Computed values

When Re lattice-matched in-plane to an Rh(111) substrate is calculated with r²SCAN+rVV10 (remark: this method missed its lab check on wetting; the slab's magnetism may be an artefact), the energy per atom to add monolayer 1 from the unstrained bulk metal (negative if it wets) is 0.22 eV, the energy per atom to add monolayer 2 from the unstrained bulk metal is -0.08 eV, the energy per atom to add monolayer 3 from the unstrained bulk metal is -0.02 eV, the change in surface energy from the first monolayer, against the bulk metal is 0.56 J/m², the binding energy per atom of the first monolayer against free atoms (positive if bound) is 7.74 eV and the energy per atom to bury the first monolayer under the substrate's top layer is -0.72 eV. When randomly located oxygen interstitial defects (O_i) in copper in Fm-3m, No. 225 (5.8 for every 100 atomic sites of the perfect crystal) is calculated with PBEsol, the density is 8.94 g/cm³ and the volume change from the perfect crystal with as many sites (uncertain by 0.5 points or more) is 5.8 %. When the gas-phase DEA reaction AsOF<sub>3</sub> + e⁻ → AsOF<sub>2</sub> + F⁻ is calculated with CCSD(T)//ωB97X-D3(BJ) (remark: not checked against measurements), the thermochemical threshold energy at 0 K is 1.26 eV. When CH<sub>2</sub>CN on the (110) surface of molybdenum is calculated with RPBE//rev-vdW-DF2 (remark: the same calculation in rev-vdW-DF2 missed its lab check), the formation energy (against CH4(g), NH3(g) and H2(g)) is 2.24 eV. We ran r²SCAN+rVV10 on the etch step (*O)3TiF + HF(g) + H2O(g) → (*O)2TiF2···*OH + H2O(g) (HF adding across the Ti-O back bond, with H2O as the proton's relay; Ti in place of the reacting Si atom) on (101)-oriented α-cristobalite SiO<sub>2</sub> with 4.9 single surface silanol groups per square nanometer (simulation box with 1.63 nm² in-plane area) and found that its highest occupied level of the slab (before the step, relative to vacuum) is -8.26 eV, its lowest unoccupied level of the slab (before the step, relative to vacuum) is -3.30 eV and its change in the cell's outward dipole (at the transition state, from the surface before the step) is 0.04 e Å. When SiCl<sub>3</sub>N(C(CH<sub>3</sub>)(NCH(CH<sub>3</sub>)<sub>2</sub>))(CH(CH<sub>3</sub>)<sub>2</sub>)* → iPr-amd* + SiCl<sub>3</sub>* on the Si-terminated NiSi<sub>2</sub>(111) surface (iPr-amd: N,N'-diisopropylacetamidinate) is calculated with r²SCAN+rVV10//rev-vdW-DF2 (remark: the same calculation in rev-vdW-DF2 missed its lab check; the saddle is mainly another motion than the bond's breaking), the energy of the transition state relative to the gas-phase reactant is 0.36 eV. When vacancy-compensated In-doped Pca2₁ HfO<sub>2</sub>, In on 12.5% of cation sites and vacancies on 3.12% of O sites (zero stress, single Hf<sub>28</sub>In<sub>4</sub>O<sub>62</sub> SQS cell, homogeneous polarization switching with polar and spacer layers interchanged) is calculated with r²SCAN+rVV10, the volume per cation site (at the transition state) is 33.43 Å³ and the calculated band gap (at the transition state) is 4.21 eV. We ran r²SCAN+rVV10 on a C atom (in C6H6N; bonded to H and 2 C, and to 2 Co of the surface) of the adsorbed product of the step aniline → NHPh* + H* (aniline dissociates at a bond to H) on clean Co(0001) surface (coverage = 1.19/nm2) (remark: the product may have lower forms) and found that its bond length C-H is 1.10 Å, its shortest bond length C-C is 1.43 Å, its longest bond length C-C is 1.44 Å, its shortest bond length C-Co (to the surface) is 2.30 Å, its longest bond length C-Co (to the surface) is 2.36 Å and its height above the adsorbate-free surface's top heavy atom is 1.9 Å. When interstitial lithium diffusion in moly disilicide in I4/mmm, No. 139 is calculated with optB86b-vdW on r²SCAN geometries (remark: not checked against measurements), the migration barrier (within the (001) plane) is 1.89 eV and the migration barrier (in all three dimensions) is 2.87 eV. We ran r²SCAN on HSE06 geometries on C on O's site next to N on O's site in monoclinic HfO2 in P21/c (charge +2, spin 1/2, on the O site with 3 Hf at a mean 2.08 Å and the O site with 3 Hf at a mean 2.08 Å, about C1 symmetry, nucleus: Hf with 5 O at 2.05 to 2.15 Å, 1 N at 2.25 Å and 1 C at 2.27 Å, 2.27 Å from the atom with the most spin) (remark: hardly checked against measurements for such a metal; the orbital term is left out, and may be large; the isotropic part lacks core polarization) and found that its isotropic ¹⁷⁷Hf hyperfine coupling a is -14.5 MHz and its axial ¹⁷⁷Hf hyperfine coupling b (A∥ = a + 2b) is 14.6 MHz. We ran harmonic transition-state theory on RPBE//rev-vdW-DF2 on SiF<sub>3</sub>I(ads) → SiF<sub>3</sub>(ads) + I(ads) on Si-terminated RhSi(011) (MnP type, axes b < a < c) and found that its log10 of the backward rate constant in s⁻¹ (300 °C, per site at unit coverages) is -2.5 and its log10 of the reaction probability per collision from the gas (300 °C) is -13.0. When wet-chemical scission of the hafnium silicate model compound Si(OH)<sub>3</sub>–OHf(OH)<sub>3</sub> at its Si–O linkage by F⁻ in aqueous medium (with 3 extra explicit water molecules and 1 M etchant, via an associative route) is calculated with PBE0-D3(BJ)/SMD//B3LYP-D4 (remark: this method missed its lab check; includes the metal's uptake of water; the metal may hold too few waters; forms with a further bridge, which can be much lower, were left out), the Gibbs energy of the reactant complex relative to the separated reactants (25 °C) is -36.3 kJ/mol, the Gibbs energy of the first transition state relative to the separated reactants (Si-F forms, 25 °C) is 34.7 kJ/mol, the Gibbs energy of the intermediate relative to the separated reactants (adduct, 25 °C) is -0.2 kJ/mol, the Gibbs energy of the second transition state relative to the separated reactants (Si-O breaks, 25 °C) is 16.5 kJ/mol and the Gibbs energy of the product complex relative to the separated reactants (25 °C) is -12.7 kJ/mol. When the gas-phase reaction [LuCl3]2 → 2 LuCl3 is calculated with a collision-limit estimate on ωB97M-V//PBE0-D3(BJ) (remark: not checked against measurements), the log10 of an upper bound on the high-pressure rate constant in s⁻¹ (200 °C) is -5.7, the log10 of an upper bound on the high-pressure rate constant in s⁻¹ (300 °C) is -1.4 and the log10 of an upper bound on the high-pressure rate constant in s⁻¹ (400 °C) is 1.6. When CH<sub>3</sub>C(C)CH<sub>2</sub> on the (110) surface of tungsten is calculated with optB88-vdW//rev-vdW-DF2 (remark: the same calculation in rev-vdW-DF2 missed its lab check), the formation energy (against CH4(g) and H2(g)) is 2.19 eV. When vacancy-compensated Gd-doped Pca2₁ ZrO<sub>2</sub>, Gd on 12.5% of cation sites and vacancies on 3.12% of O sites ((111)-oriented film at +2% biaxial strain, single Zr<sub>28</sub>Gd<sub>4</sub>O<sub>62</sub> special quasirandom structure) is calculated with r2SCAN (remark: not checked against measurements; the polar phase is strongly distorted; a more distorted form of the stress-free polar phase is lower), the mean optical permittivity is 4.84. We ran RPBE-D3(0) on r²SCAN+rVV10 geometries on one H2O molecule on free-standing monolayer 1H-MoS2 with one S vacancy in the upper face (remark: r2SCAN+rVV10 missed its lab check on the few such cases measured) and found that its adsorption energy (in its physisorption well on the upper side, negative if bound) is -0.225 eV.